DFT results

Calculations on MgV2O6 (C2/m) (at 8 GPa) with DD-r2SCANH yield a calculated band gap of 4.22 eV.
Calculations on Au2Sn (I4/mcm) with DFT-PBEsol yield a formation energy of -0.09 eV/atom.
With HSE06+D3, we obtain for CBrN (No. 59) (pressurized to 8 GPa) a calculated band gap of 5.13 eV.
Calculations on Sr₂RuRhGe₂ (No. 115) with revTPSS yield a calculated band gap of 0.00 eV.